Simulation summary

- alpha-gallium nitride, chromium-for-gallium substitution (CrGa), charge 0, spin 3/2, about C1 symmetry, nucleus: N with 3 Ga at 1.95 Å and 1 Cr at 1.96 Å, 1.96 Å from the atom with the most spin: r2SCAN on HSE06 geometries (remark: in a test radical the isotropic part was over 25% off the all-electron value) ¹⁴N isotropic hyperfine coupling constant -2.53 MHz, ¹⁴N dipolar HFCC A_dip (A∥ = A_iso + 2A_dip) -0.70 MHz
- wurtzite AlN (space group P63mc), N on Al's site, charge +1, spin 1/2, about Cs symmetry, nucleus: N with 1 N at 1.45 Å and 3 Al at 1.98 to 2.09 Å, 1.45 Å from the atom with the most spin, mean of 2 alike: DD-PBE0 on HSE06 geometries ¹⁴N isotropic hyperfine coupling constant 1.70 MHz, ¹⁴N dipolar HFCC A_dip (A∥ = A_iso + 2A_dip) 4.62 MHz, ¹⁴N nuclear quadrupole coupling constant 5.95 MHz, Voronoi atomic spin population ρ 0.071 electrons